First-principles data

α-quartz GeO2 in P3121, Al on Ge's site next to Si on Ge's site, charge +1, spin 1, about C1 symmetry | r²SCAN on HSE06 geometries | total spin population on the Al atoms: -0.02 electrons | total spin population on the Ge atoms: -0.02 electrons | total spin population on the O atoms: 2.06 electrons | total spin population on the Si atoms: -0.02 electrons
α-Al2O3, C at the O position adjacent to Ga at the Al position, +3 charge state, S = 1/2, symmetry close to C1 | HSE06 hybrid DFT | total spin population on the Al atoms: 0.07 electrons | total spin population on the C atoms: 0.59 electrons | total spin population on the Ga atoms: 0.03 electrons | total spin population on the O atoms: 0.31 electrons
AlN, Ca at the Al position adjacent to Ga at the Al position, 0 charge state, S = 1/2, symmetry close to C1 | HSE06 hybrid DFT | total spin population on the Al atoms: 0.00 electrons | total spin population on the Ca atoms: 0.05 electrons | total spin population on the Ga atoms: -0.01 electrons | total spin population on the N atoms: 0.96 electrons
HfO4Zr in Pc, Al at the Hf position adjacent to Al at the Zr position, polar orthorhombic phase, alternating Hf/Zr (001) layers, charge state -1, S = 1/2, approximately C1 symmetry | HSE06 hybrid DFT (remark: this charge is never the stable one) | total spin population on the Al atoms: -0.01 electrons | total spin population on the Hf atoms: -0.01 electrons | total spin population on the O atoms: 1.03 electrons | total spin population on the Zr atoms: -0.01 electrons